{"formula": "delafossite CuScO₂", "sg": "R3̄m", "expt.": "a = 3.22, c = 17.099 Å (delafossite)", "xc": "r2SCAN", "lattice constant a [Å]": 3.224, "lattice constant c [Å]": 17.10, "density [g/cm³]": 4.548, "mean distance to the nearest neighbour [Å]": 1.902}